{"compound": "NiAu", "space_group": "C2/m", "method": "GGA-PBEsol", "cell parameter a [Å]": 9.215, "unit cell dimension b [Å]": 2.771, "c-axis length [Å]": 4.476, "crystallographic density D_x [g cm⁻³]": 15.54, "mean NN distance [Å]": 2.532, "conventional-cell β [degrees]": 107.0}